First-principles data

Compound, System, Method, Remark, ΔE_sub [eV]
β-CuB4O7, "B-site Al (site 2 of 2), substitution level 1/16", hybrid DFT (HSE06), doubtful: it includes the strain energy of another functional's geometry, -0.08